Within HSE, Ta3Te4 in P63/m is found to have a calculated band gap of 0.00 eV.
The (001) surface of Mo₂TaTi in Cmcm, #63 (9.0 Å thick film) was studied in TM, where its calculated band gap equals 0.00 eV.